p(2×1)-O/Mo(110) (0.5 ML, threefold hollow), surface Mo atom (bonded to 2 O and 10 Mo, and to O and C of the adsorbate; 1.1 Å below the adsorbate-free surface's top heavy atom) beside reacted tricarbonyl(2,3-dimethylbutadiene)ruthenium (split into C8H10O2Ru (on Mo and O) and CO (on Mo)), adsorbate coverage of 0.89 per nm² | r2SCAN ΔSCF on r2SCAN+rVV10 geometries (remark: its lab check passed, but had no case like this; other products may be lower) | Mo 3d5/2 binding energy (referenced to the Fermi level, calibrated to one measured line) 228.42 eV | ΔE_B(Mo 3d5/2) relative to the substrate line 0.52 eV | initial-state component of the Mo 3d5/2 binding energy shift with respect to the substrate line 0.62 eV | final-state contribution to the Mo 3d5/2 core-level shift relative to the substrate peak -0.10 eV